DFT results

single Co adatom on Mo(110) with Pt in a quarter of its top layer by r2SCAN+rVV10 (remark: functionals disagree on its spin; the added element's arrangement is assumed) => d_min(adatom–Mo) at the saddle point of the lowest-energy hopping path 2.32 angstrom, height above the topmost atom of the clean surface at the saddle point of the lowest-barrier hop 1.82 angstrom, Bader charge in the transition state (TS) of the easiest hop -0.13 e, abs(μ_spin) on the adatom (Hirshfeld, easiest-hop saddle) 1.86 Bohr magnetons